Calculations on cleavage of AlBrCl2* into AlCl2* + Br* on a D0₂₃ ZrAl3(110) slab terminated by Al with rev-vdW-DF2 yield a length of the breaking Al-Br bond in the transition state of 2.92 Å, a modulus of the imaginary harmonic frequency of the transition structure on a rigid slab of 48 1/cm, a net Bader charge of the adsorbate at the transition state of -1.37 e and a zero-point energy correction to the forward activation energy of -0.01 eV.